First-principles data

When the (010) face of β-tungsten diphosphide (22.2 Å film) is calculated with revPBE, the electronic DOS in a window of about ±0.2 eV centered on the Fermi energy is 0.272 states/eV per atom. We ran DFT-PBE on a (10-10)-oriented slab of NbN (niobium nitride) (about 8 Å thick, with Ta for the outermost Nb) and found that its electronic DOS in a window of about ±0.2 eV centered on the Fermi energy is 0.474 states/eV per atom. When VMoN2 [No. 164] is calculated with DFT-r2SCAN, the electronic DOS in a window of about ±0.2 eV centered on the Fermi energy is 0.479 states/eV per atom and the ⟨vF⟩ is 4.912 10⁵ m/s. We ran DFT-PBEsol on the (110) face of TiRu2Cu [No. 123] (4.3 Å film) and found that its electronic DOS in a window of about ±0.2 eV centered on the Fermi energy is 0.942 states/eV per atom. When the (100) surface of Ni2GaSb [Pmn21] (3.7 Å film) is calculated with DFT-PBEsol, the electronic DOS in a window of about ±0.2 eV centered on the Fermi energy is 0.708 states/eV per atom. We ran DFT-r2SCAN on YNi2B2C [I4/mmm] and found that its electronic DOS in a window of about ±0.2 eV centered on the Fermi energy is 0.486 states/eV per atom. We ran DFT-r2SCAN on a nanosheet of MoReS4 [No. 12] (2 layers) and found that its electronic DOS in a window of about ±0.2 eV centered on the Fermi energy is 0.434 states/eV per atom. When the (100) face of TiSi (titanium monosilicide) [No. 65] (5.4 Å film) is calculated with DFT-PBEsol, the electronic DOS in a window of about ±0.2 eV centered on the Fermi energy is 0.892 states/eV per atom. We ran DFT-PBEsol on the (110) face of half-Heusler magnesium silver antimonide (11.4 Å film) and found that its electronic DOS in a window of about ±0.2 eV centered on the Fermi energy is 0.176 states/eV per atom. We ran DFT-PBE on the (100) face of Au2InSn [No. 31] (8.1 Å film) (remark: doubtful) and found that its electronic DOS in a window of about ±0.2 eV centered on the Fermi energy is 0.339 states/eV per atom. When the (001) face of Al2Cu [No. 71] (8.3 Å film) is calculated with DFT-PBE, the electronic DOS in a window of about ±0.2 eV centered on the Fermi energy is 0.272 states/eV per atom. We ran DFT-PBEsol on the (001) face of VNbSe4 [No. 14] (8.6 Å film) and found that its electronic DOS in a window of about ±0.2 eV centered on the Fermi energy is 0.462 states/eV per atom, its spin polarization around the Fermi energy is -0.92 % and its largest single-site spin moment (m_max) is 0.170 μB.